crystal	symmetry	system	method	DOS within ~0.2 eV of E_F [states/eV per atom]
hexagonal CuSiY	P63/mmc	(11-20) slab, d_slab = 8.2 Å	hybrid DFT (HSE06)	0.244
Sr3Al2SnGe	Imm2	(100) surface, 6.5 Å film	DFT-PBEsol	0.603